* Co4K10O9 (P1, no. 1): HSE06, on the structure from r2SCAN+U, of the electrons alone, at long wavelengths birefringence 0.068, refractive index 1.717